r2SCAN+U gives V₂O₃F (space group Cmcm) a 3d-projected electron count per V site in the occupied bands of 3.0, a band center ε_3d − E_VBM of occupied V states of -3.09 eV, a 2p-projected electron count per O site in the occupied bands of 4.9, a band center ε_2p − E_VBM of occupied O states of -4.28 eV, a 2p-projected electron count per F site in the occupied bands of 5.6 and a band center ε_2p − E_VBM of occupied F states of -6.12 eV.
r²SCAN gives the Ti-Co-In compound Ti₅Co₄In (space group P4/mmm) a 5p-projected electron count per In site in the occupied bands of 2.5 and a centroid of the occupied In 5p PDOS (EF = 0) of -3.09 eV.
r²SCAN predicts that the Sc-Rh-Pt compound Sc₅Rh₂Pt (space group I4/mcm) has a Drude plasma energy ħΩ_p of 2.28 eV, a root-mean-square Fermi velocity of 2.03 ×10⁵ m/s, a ρ0λ product of 21.2 ×10⁻¹⁶ Ω m², a lowest Drude plasma frequency of 1.78 eV, a maximum plasma energy ħω_p of 2.49 eV and a ρ × λ (best axis) of 18.1 ×10⁻¹⁶ Ω m².
r²SCAN gives Tl2BaMo2O8 (space group R-3m) a ⟨q_Bader⟩(Tl) of 0.84 e, a ⟨q_Bader⟩(Ba) of 1.69 e, a ⟨q_Bader⟩(Mo) of 2.66 e and a ⟨q_Bader⟩(O) of -1.09 e.